Computed values

Task: estimate the optB88-vdW result for K5NaO2Po (space group P4/mmm).
Answer: mean atomic volume 31.8 A^3/atom

Task: estimate the DFT (LDA) result for AgF6KTi (space group P312).
Answer: average high-frequency dielectric constant 2.382, long-wavelength index of refraction (isotropic average) 1.544 and refractive index difference ne − no -0.133

Task: estimate the rVV10 result for AuPS2 (space group Pm).
Answer: polycrystalline shear modulus in the Voigt-Reuss-Hill approximation 14.37 GPa, polycrystalline Young's modulus (Hill) 37.21 GPa and VRH Poisson's ratio 0.295

Task: estimate the DFT-PBEsol result for BrCa4ClP2 (space group P2/m).
Answer: static k value 14.2

Q: What does hybrid DFT (HSE06) give for AlAsB2P2 (space group Imm2)?
A: The mean atomic volume is 14.9 A^3/atom.

Task: estimate the DFT-PBEsol result for Cd3MgS3Se (space group P3m1) (at 1 GPa) (remark: without LO-TO splitting).
Answer: top zone-centre optical mode 324 cm⁻¹

Task: estimate the r2SCAN+D3(BJ) result for Sc4OSe3 (space group Cmmm).
Answer: mean atomic volume 17.8 A^3/atom

Experiment gives As2S3 (α, orpiment, P21/c) a formation enthalpy of -85.8 kJ/mol (298.15 K).
Q: What does PBEsol+D3(BJ) give for As2S3 (space group Pnma) (remark: doubtful: it includes the strain energy of another functional's geometry)?
A: The formation energy from the elements is -0.19 eV atom⁻¹.

Task: estimate the DFT (r2SCAN) result for NbSnTi2 (space group P4/mmm).
Answer: phonon contribution to the basal-plane electrical resistivity at 300 K 29.82 uOhm cm, c-axis electron-phonon resistivity at 300 K 35.48 uOhm cm, EPC constant λ 0.402 and 300 K electron mean free path 4.375 nm

Q: What does DFT-PBEsol give for Mo2Ag2Cu (space group I4mm) (+2.4% uniaxial strain along [001]) (remark: without LO-TO splitting)?
A: The top zone-centre optical mode is 219 cm⁻¹.

Task: estimate the PET-OMat-S (machine-learned potential) result for Cd2OTe (space group P-4m2) (remark: doubtful: the cell and its end members may not have kept one structure).
Answer: mixing energy relative to CdTe and CdO in the F-43m structure 160.8 meV atom⁻¹

Task: estimate the GAM result for Ga4HgP4Te (space group R3m).
Answer: mean atomic volume 23.7 A^3/atom

Task: estimate the DFT-PBEsol result for Pb4S4SeSn (space group R-3m) ((0001) biaxial strain, ε = +1%).
Answer: mean atomic volume 26.0 A^3/atom

Q: What does PET-OMAD-S+D3(BJ) (machine-learned potential) give for Ag2MgS3SeSn (space group Cm)?
A: The mean atomic volume is 23.2 A^3/atom.

Q: What does DFT (r2SCAN) give for full-Heusler Co2MnSn (-1.5% uniaxial strain parallel to [110]) (remark: without LO-TO splitting)?
A: The top zone-centre optical mode is 259 cm⁻¹.

Q: What does B3LYP give for AlN4Sc3 (space group Pm-3m)?
A: The calculated minimum vertical band gap is 1.907 eV.